DFT results

Compound & Space group & System & Theory & Remark & net magnetic moment μ [Bohr magnetons per atom] & expt. \\
\hline
(001) cobalt surface & No. 227 & 4.3 Å film & GGA-PBEsol & - & 1.8 & - \\
La6 O12 Ti1 V1 & No. 189 & - & r²SCAN & - & 0.1 & - \\
Fe4 Ni1 & No. 87 & - & DFT-LDA & - & 2.2 & Fe0.8Ni0.2 (alloy): saturation moment per atom 2.22 μB \\
O6 Ru1 Sr2 Zr1 & No. 123 & - & DFT-LDA & - & 0.0 & - \\
TiFeI6 & R3 & - & rVV10 & doubtful & 0.5 & - \\
rhombohedral bismuth ferrite & No. 161 & - & GGA-PBE & not the ground state & 0.8 & BiFeO3 (perovskite): saturation moment per atom 0.01 μB (in a saturating field, 5 K, weak ferromagnetism of canted antiferromagnet, epitaxial film, SQUID magnetometry) \\
Co1 Ga1 & - & thin (110)-oriented layer, about 12 Å thick, with Hf for the outermost Ga & GGA-PBE & - & 0.0 & - \\
Mo1 Ni1 & - & thin (001)-oriented layer, about 11 Å thick ({001} on the underlying tetragonal axes), with Nb for the outermost Mo & r²SCAN & - & 0.2 & - \\
CuO & - & (101) film, about 8 Å thick, with S for the outermost O & DFT-LDA & - & 0.0 & - \\
Fe2 Mn1 & No. 164 & - & PW91 & not the ground state; doubtful & 0.0 & - \\
(100) orthorhombic chromium arsenide surface & - & 11.2 Å film & GGA-PBEsol & doubtful: the cells may differ in a second way, such as a distortion that only some of them made, so their differences needn't come from the stated change & 1.3 & - \\
Cl4 Cr2 O4 Ti1 V1 & - & two-dimensional (2D) nanosheet & GGA-PBEsol & - & 0.8 & - \\